r²SCAN+rVV10 predicts that the etch step (*Ge)2(*GeH)Ge(OH) + HF(g) + HF(g) → (*Ge)2GeF(OH) + *GeH2 + HF(g) (HF breaking the Ge-Ge dimer bond, with a second HF as the proton's relay) on dimerized Ge(100)-(2×1) with one OH at the same end of every dimer in the row and one H at the opposite end (at the Ge that starts bonded to O at 1.80, Ge at 2.44, Ge at 2.45 and Ge at 2.51 Å, whose 2.51 Å bond breaks, 1.28 nm² cell) (remark: not checked against measurements) has a co-adsorption energy of the two reactant molecules (negative if bound) of -1.70 eV, a net energy change from isolated reactants to isolated products of -0.56 eV, an energy of the adsorbed products relative to the separated reactants of -1.02 eV and a desorption energy E_des of the volatile product of 0.46 eV.
r²SCAN+rVV10 predicts that the etch step (*O)Si(OH)3 + H2O(g) + H2O(g) → *OH + H2O(g) + Si(OH)4(g) (H2O breaking the last Si-O back bond, with a second H2O as the proton's relay; once the site has reacted with 2 H2O) on amorphous SiO2 with a surface concentration of 1.4 free –OH sites/nm² (at the Si that starts bonded to O at 1.62, O at 1.62, O at 1.63 and O at 1.64 Å, whose 1.64 Å bond breaks, 1.45 nm² cell) (remark: not checked against measurements; one patch of a glass that a learned potential made; one site of one small amorphous model; the surface is metastable, as it has a lower form) has a co-adsorption energy of the two reactant molecules (negative if bound) of -1.33 eV, a net energy change from isolated reactants to isolated products of 0.95 eV, an energy of the adsorbed products relative to the separated reactants of -0.93 eV and an E_des (both gaseous products together) of 1.88 eV.
RPBE//r²SCAN+rVV10 gives the etch step (*N)3Si(NH2) + HF(g) + HF(g) → (*N)3SiF + HF(g) + NH3(g) (HF replacing NH2, with a second HF as the proton's relay) on amorphous Si3N4 with 4.3 NH2 and 4.3 NH per nm² (at a site where one Si atom starts bonded to N at 1.73, N at 1.73, N at 1.79, N at 1.79 Å, 1.16 nm² cell) (remark: not checked against measurements; a proton is already shared or passed in the adsorbed state; one patch of a glass that a learned potential made; one site of one small amorphous model; the surface is metastable, as it has a lower form) a co-adsorption energy of both molecules before reaction (negative if bound) of -1.14 eV.
HSE06-D3(BJ)//r²SCAN+rVV10 gives the etch step *Ta + *OH + HF(g) + H2O(g) → *Ta-F + H2O(g) + H2O(g) (HF turning OH into H2O, with H2O as the proton's relay) on Ta2O5 (amorphous, OH surface density 4.7/nm²) (at a site with one Ta that starts bonded to O at 1.88, O at 1.89, O at 1.90, O at 1.91 and O at 2.05 Å, 1.27 nm² cell) (remark: not checked against measurements; one patch of a glass that a learned potential made; the surface is metastable, as it has a lower form) a co-adsorption energy of the two reactant molecules (negative if bound) of -1.44 eV, a net energy change from isolated reactants to isolated products of -0.36 eV, an energy of reaction for the most favourable site examined, with reactants and products at infinite separation of -0.53 eV and an energy of the adsorbed products relative to the separated reactants of -1.82 eV.
r²SCAN+rVV10 gives the etch step *AlF + *N + HF(g) + H2O(g) → *AlF-F + *N-H + H2O(g), where F is shared with Al (HF splitting its H-F bond over AlF and N, with H2O as the proton's relay) on AlN(10-10) with each surface Al terminated by one F and each surface N by one H (0.93 nm² cell) (remark: not checked against measurements) a co-adsorption energy of the two reactant molecules (negative if bound) of -1.27 eV, a net energy change from isolated reactants to isolated products of 1.37 eV, an energy of reaction for the most favourable site examined, with reactants and products at infinite separation of -0.03 eV and an energy of the adsorbed products relative to the separated reactants of 0.64 eV.
r²SCAN+rVV10 predicts that the etch step *Ga + *AsH + HF(g) + NH3(g) → *Ga-F + *AsH-H + NH3(g) (HF splitting its H-F bond over Ga and AsH, with NH3 as the proton's relay) on GaAs(100)-(2×2), ending in As dimers with one H each (1.28 nm² cell) (remark: not checked against measurements) has a co-adsorption energy of both molecules before reaction (negative if bound) of -1.15 eV, an energy of reaction between the separated reactants and the separated products of -0.25 eV, a reaction energy before product desorption, relative to the separated reactants of -0.51 eV and a ΔE_des of the gaseous product of 0.26 eV.
r²SCAN+rVV10 gives the etch step (*NH)2(*O)Si(OH) + HF(g) + H2O(g) → (*NH)2SiF(OH) + *OH + H2O(g) (HF breaking the Si-O back bond, with H2O as the proton's relay) on amorphous Si2N2O with 1.7 NH2, 3.4 OH and 3.4 NH per nm² (at the Si that starts bonded to O at 1.62, O at 1.66, N at 1.70 and N at 1.73 Å, whose 1.66 Å bond breaks, 1.18 nm² cell) (remark: not checked against measurements; one patch of a glass that a learned potential made; one site of one small amorphous model; the surface is metastable, as it has a lower form) a co-adsorption energy of the two reactant molecules (negative if bound) of -1.64 eV.
rev-vdW-DF2//r²SCAN+rVV10 predicts that the etch step *Zn + *OH + HF(g) + HF(g) → *Zn-F + HF(g) + H2O(g) (HF turning OH into H2O, with a second HF as the proton's relay) on hydroxylated wurtzite ZnO(10-10), with 3.0 terminal OH, 3.0 bridging OH and 3.0 H2O per nm² (1.34 nm² cell) (remark: not checked against measurements) has a co-adsorption energy of the two reactant molecules (negative if bound) of -1.00 eV, a net energy change from isolated reactants to isolated products of -0.29 eV, an energy of the adsorbed products relative to the separated reactants of -1.53 eV and an E_des (both gaseous products together) of 1.24 eV.
RPBE//r²SCAN+rVV10 gives the etch step (*Si)GeCl3 + HF(g) + H2O(g) → *SiH + GeCl3F(g) + H2O(g) (HF breaking the last Ge-Si back bond, with H2O as the proton's relay) on Si(111), with one H on each top Si atom (1.15 nm² cell) (remark: not checked against measurements) a co-adsorption energy of the two reactant molecules (negative if bound) of -0.31 eV, a net energy change from isolated reactants to isolated products of -0.24 eV, an energy of the adsorbed products relative to the separated reactants of -0.05 eV and an E_des (both gaseous products together) of -0.19 eV.
rev-vdW-DF2//r²SCAN+rVV10 gives the etch step *Ga + *NH2 + HF(g) + NH3(g) → *Ga-F + NH3(g) + NH3(g) (HF turning NH2 into NH3, with NH3 as the proton's relay) on GaN (0001) face bearing NH3 on one in four first-layer Ga atoms and NH2 on all the others (1.05 nm² cell) (remark: not checked against measurements; the polar slab has an unscreened field) a co-adsorption energy of both molecules before reaction (negative if bound) of -1.04 eV, an energy of reaction between the separated reactants and the separated products of -1.25 eV, an energy of reaction at the most favorable site found, from isolated reactants to desorbed products of -1.25 eV and a reaction energy before product desorption, relative to the separated reactants of -0.28 eV.
HSE06-D3(BJ)//r²SCAN+rVV10 gives the etch step (*Ge)2(*GeH)Si(OH) + HF(g) + H2O(g) → (*Ge)(*GeH)SiF(OH) + *GeH + H2O(g) (HF breaking the Si-Ge back bond, with H2O as the proton's relay) on Si0.5Ge0.5(100), with OH on each dimer's Si and H on its Ge, on alternate sides of the row (at the Si that starts bonded to O at 1.66, Ge at 2.39, Ge at 2.39 and Ge at 2.46 Å, whose 2.39 Å bond breaks, 1.22 nm² cell) (remark: not checked against measurements; one random arrangement of the alloy) a co-adsorption energy of the two reactant molecules (negative if bound) of -1.18 eV, a net energy change from isolated reactants to isolated products of -0.50 eV, an energy of reaction for the most favourable site examined, with reactants and products at infinite separation of -0.66 eV and an energy of the adsorbed products relative to the separated reactants of -1.06 eV.
r²SCAN+rVV10 gives the etch step (*C)SiF3 + HF(g) + H2O(g) → *CH + H2O(g) + SiF4(g) (HF breaking the last Si-C back bond, with H2O as the proton's relay; once the site has reacted with 2 HF) on 4H-SiC(0001) with a monolayer of H (one on each outermost Si atom) (0.98 nm² cell) (remark: not checked against measurements; on the hexagonally stacked one of this polytype's two terraces) a co-adsorption energy of the two reactant molecules (negative if bound) of -0.75 eV.